Simulation summary

ordered InTe0.5S2.5 (space group P1, #1) was studied in r2SCAN+rVV10, where its magnetization M equals 0.0 μB/atom.

caesium metavanadate (CsVO3) (space group Pbcm, #57) was studied in DFT-r2SCAN, where its magnetization M equals 0.0 μB/atom.